DFT results

formula	symmetry	case	method	enthalpy relative to the R-3m structure [meV/atom]
wurtzite GaSb	P63mc	at 2 GPa	DFT-LDA	-240.0